Simulation summary

* BiSbSe2Te (space group P21/m), at 3 GPa: r²SCAN+D3(BJ) lowest zone-center optical phonon frequency (negative if imaginary) 41.20 1/cm
* D022 Pt3Ta: MACE-MPA-0 (machine-learned potential) lowest zone-center optical phonon frequency (negative if imaginary) 88.95 1/cm
* CsB2NbO6 (space group R-3m): r²SCAN+D3(BJ)-ATM lowest zone-center optical phonon frequency (negative if imaginary) 75.44 1/cm, one-third of the trace of the high-frequency dielectric tensor 3.443, long-wavelength index of refraction (isotropic average) 1.855, birefringence (ne − no) -0.278
* ReMoSSe3 (space group P3m1): r²SCAN+D3(BJ) lowest zone-center optical phonon frequency (negative if imaginary) 27.48 1/cm
* Sn2NiRuNb2 (space group I-42d): PET-OMat-S (machine-learned potential) lowest zone-center optical phonon frequency (negative if imaginary) 85.42 1/cm
* NiGe (space group P4/nmm): DFT-PBEsol lowest zone-center optical phonon frequency (negative if imaginary) 123.7 1/cm
* half-Heusler PtTiGe (space group F-43m), [001] axis strained uniaxially by -1%: DFT (LDA) lowest zone-center optical phonon frequency (negative if imaginary) 203.2 1/cm
* PdP2O6 (space group Pmna), [100] axis strained uniaxially by -1.5%: DFT-HSE06 lowest zone-center optical phonon frequency (negative if imaginary) 30.80 1/cm
* Mo3V5 (space group Cmmm): DFT-PBEsol lowest zone-center optical phonon frequency (negative if imaginary) 152.9 1/cm, EPC constant λ 0.549, conduction-electron mean free path at 300 K 5.053 nm
* wurtzite aluminum arsenide (space group P6_3mc), pressurized to 1 GPa: DFT-r2SCAN lowest zone-center optical phonon frequency (negative if imaginary) 75.31 1/cm, average κL at 300 K 91.02 W/(m·K), lattice thermal conductivity perpendicular to the c axis at 300 K 91.67 W/(m·K), lattice contribution to the c-axis thermal conductivity at 300 K 89.74 W/(m·K), κl,avg (300 K, no isotope scattering) 91.02 W/(m·K); vs expt.: AlAs (F-43m) at ambient pressure: thermal conductivity = 84 W/(m K) (bulk, approximate value); AlAs (sphalerite, F-43m) at ambient pressure: thermal conductivity = 84 W/(m K) (300 K)
* Cr4NbTa (space group F-43m): DFT-PBEsol lowest zone-center optical phonon frequency (negative if imaginary) 162.7 1/cm
* NbWRu6Si4 (space group I4/mmm), at 4 GPa: DFT-r2SCAN lowest zone-center optical phonon frequency (negative if imaginary) 51.57 1/cm
* GaMnGe (space group P4/nmm), under biaxial strain of -2.4% in the (100) plane: DFT-r2SCAN lowest zone-center optical phonon frequency (negative if imaginary) 90.27 1/cm
* elpasolite ScAgCs2Br6: DFT-PBEsol lowest zone-center optical phonon frequency (negative if imaginary) 16.63 1/cm
* WZ indium phosphide, shear strain of +4.5% between the [11-20] and [0001] directions: PET-OMAD-S (machine-learned potential) lowest zone-center optical phonon frequency (negative if imaginary) 50.19 1/cm
* chalcopyrite ZnSnP2 (space group I-42d), +0.8% uniaxial strain along [001]: DFT-PBEsol lowest zone-center optical phonon frequency (negative if imaginary) 79.97 1/cm
* Al3P2As (space group P3m1): GFN1-xTB (tight binding) lowest zone-center optical phonon frequency (negative if imaginary) 60.50 1/cm
* ScBi2O4F (space group C2/m): SevenNet-l3i5 (machine-learned potential) lowest zone-center optical phonon frequency (negative if imaginary) 58.61 1/cm
* CoPdNi2 (space group R3m), -1.2% biaxial strain in the (0001) plane: DFT-PBEsol lowest zone-center optical phonon frequency (negative if imaginary) 79.59 1/cm
* PbInNaO4 (space group I-4): SevenNet-l3i5+D3(BJ) (machine-learned potential) lowest zone-center optical phonon frequency (negative if imaginary) 105.6 1/cm
* GeSiCSn (space group Cc), pressurized to 10 GPa: PET-MAD-S 1.6+D3(BJ) (machine-learned potential) lowest zone-center optical phonon frequency (negative if imaginary) 103.9 1/cm
* TiAg2Se3 (space group Imm2): DFT-r2SCAN lowest zone-center optical phonon frequency (negative if imaginary) 30.77 1/cm, one-third of the trace of the high-frequency dielectric tensor 9.036, long-wavelength index of refraction (isotropic average) 3.006
* Pb2CdSe3 (space group P-3m1), at the lattice parameters of MgPb2Se3: DFT-PBEsol lowest zone-center optical phonon frequency (negative if imaginary) 52.43 1/cm
* ZnNiSc2 (space group Amm2): DFT-HSE06 lowest zone-center optical phonon frequency (negative if imaginary) 120.8 1/cm
* Lu2LiO3H (space group Immm), at the lattice parameters of LiLa2O3H: MACE-MPA-0 (machine-learned potential) lowest zone-center optical phonon frequency (negative if imaginary) -571.5 1/cm
* WIn6O12 (space group R-3), under biaxial strain of +1.5% in the (0001) plane: DFT-r2SCAN lowest zone-center optical phonon frequency (negative if imaginary) 84.79 1/cm, one-third of the trace of the high-frequency dielectric tensor 4.855, long-wavelength index of refraction (isotropic average) 2.204, birefringence (ne − no) -0.059
* W3Ta (space group P4/mmm): EAM (force field) lowest zone-center optical phonon frequency (negative if imaginary) 116.8 1/cm
* half-Heusler NiZrGe (space group F-43m), under biaxial strain of +3% in the (001) plane: PET-OMat-S (machine-learned potential) lowest zone-center optical phonon frequency (negative if imaginary) 182.8 1/cm, average κL at 300 K 12.59 W/(m·K), lattice thermal conductivity perpendicular to the c axis at 300 K 11.87 W/(m·K), lattice contribution to the c-axis thermal conductivity at 300 K 14.01 W/(m·K), κl,avg (300 K, no isotope scattering) 14.22 W/(m·K)
* Rb2Sn2PSb (space group P3m1): DFT-r2SCAN lowest zone-center optical phonon frequency (negative if imaginary) 36.17 1/cm
* InNb6V (space group Pm-3): SevenNet-0 (machine-learned potential) lowest zone-center optical phonon frequency (negative if imaginary) 79.32 1/cm
* AgBiF4 (space group I41/amd), +2.4% biaxial strain in the (001) plane: PET-MAD-S 1.6 (machine-learned potential) lowest zone-center optical phonon frequency (negative if imaginary) 32.69 1/cm
* InNi5 (space group P-62m): DFT-r2SCAN (remark: doubtful: the result may have an error that comes from the set-up or the analysis) lowest zone-center optical phonon frequency (negative if imaginary) -120.5 1/cm